Simulation summary

## AlZn (space group P4/nmm)
r2SCAN results
unscreened plasma energy of free electrons: 10.40 eV
least unscreened plasma energy over polarisations: 9.02 eV
lowest plasmon: 14.36 eV
plasmonic quality −ε1/ε2 at 633 nm: 0.62
sunlight absorbed by an opaque piece: 13 %
daylight through a 10 nm film: 8 %

## SrScPt (space group P4/nmm)
r2SCAN results
unscreened plasma energy of free electrons: 2.88 eV
least unscreened plasma energy over polarisations: 1.71 eV
lowest plasmon: 10.23 eV
plasmonic quality −ε1/ε2 at 633 nm: 0.41
sunlight absorbed by an opaque piece: 49 %
daylight through a 10 nm film: 44 %

## Ca8Pd3Au2 (space group Cmmm)
r2SCAN results
unscreened plasma energy of free electrons: 3.09 eV
least unscreened plasma energy over polarisations: 2.93 eV
lowest plasmon: 4.26 eV
width of clear window above plasmon: 0.00 eV
plasmonic quality −ε1/ε2 at 633 nm: 1.0
sunlight absorbed by an opaque piece: 35 %

## Ru3Nb2Mg (space group P4/mmm)
r2SCAN results
unscreened plasma energy of free electrons: 2.95 eV
least unscreened plasma energy over polarisations: 2.17 eV
lowest plasmon: 12.32 eV
sunlight absorbed by an opaque piece: 42 %
daylight through a 10 nm film: 12 %
width of hyperbolic range: 0.00 eV